Simulation summary

We ran r2SCAN+rVV10 on Gd2NBr2 (P-3m1, No. 164) and found that its volume is 23 Å³/atom. When ZnLa2Si (Fm-3m, No. 225) is calculated with r²SCAN, the real part of the dielectric constant at a wavelength of 633 nm is 2.1 and the imaginary part of the dielectric function at 633 nm is 19. When CoSrSb2 (P21/m, No. 11) is calculated with r2SCAN+rVV10, the ρλ along the worst axis is 136 ×10⁻¹⁶ Ω m². When Zn2LaSr2 (P4/mbm, No. 127) is calculated with r²SCAN, the real part of the dielectric constant at a wavelength of 633 nm is -7.9 and the imaginary part of the dielectric function at 633 nm is 16. When NaH2AsO4·H2O (P212121) is calculated with r²SCAN, the me* is 0.53 m₀. We ran r²SCAN on Ga5Mg2 (C2/m, No. 12) and found that its G-modulus is 14.1 GPa, its Young's modulus E is 39.1 GPa, its Poisson ratio (ν) is 0.39, its theoretical density is 5.22 g/cc, its bulk modulus under hydrostatic loading is 57.1 GPa and its A^U is 0.56. We ran r2SCAN+U on PuCrRa2O6 (Fm-3m, No. 225) and found that its magnetization M is 0.0 μB per atom. When Ti2AcNaO6 (Imm2, No. 44) is calculated with HSE, the calculated bandgap is 3.5 eV. We ran r2SCAN+rVV10 on InSb3 (Cmcm) and found that its L* (CIELAB colour) is 88, its color coordinate a* is 1, its CIELAB yellow-blue coordinate b* is -2 and its chroma in the CIE L*a*b* colour space is 2. When Co2ScGe2 (I4/mmm, No. 139) is calculated with r²SCAN, the G-modulus is 75.9 GPa, the Young's modulus E is 188 GPa, the Poisson ratio (ν) is 0.24, the theoretical density is 7.02 g/cc, the bulk modulus under hydrostatic loading is 120 GPa and the A^U is 0.10. When CaIr2Al9 (I41/amd) is calculated with r²SCAN, the enthalpy of formation is -0.6 eV/atom. When SnGa3Ca2 (Cm, No. 8) is calculated with r²SCAN, the principal component of the electric field gradient at the tin site is 7.48 ×10²¹ V/m² and the quadrupole asymmetry parameter for tin is 0.41.